Crystal  Symmetry  Method  Result
La2AgSn  P4/mmm  r2SCAN meta-GGA  volume 29.6 Å³/atom
NaPuMo2O8  I-4  r2SCAN+U  electrons per atom (filled shells, Pu 6d) 1.1; band centre from the valence band top (filled shells, Pu 6d) -5.35 eV; electrons per atom (filled shells, Pu 5f) 5.1; band centre from the valence band top (filled shells, Pu 5f) -0.73 eV; electrons per atom (filled shells, Mo 4d) 3.4; band centre from the valence band top (filled shells, Mo 4d) -6.04 eV
Ti2Nb8Mo  C2/m  r2SCAN meta-GGA  plasma frequency 4.53 eV; rms Fermi velocity 3.35 ×10⁵ m/s; resistivity times mean free path 9.04 ×10⁻¹⁶ Ω m²; lowest plasma frequency 4.36 eV; highest plasma frequency 4.71 eV; resistivity times mean free path along best axis 8.78 ×10⁻¹⁶ Ω m²
Ca2Ni4GeSb3  P-4m2  r2SCAN meta-GGA  volume 18.7 Å³/atom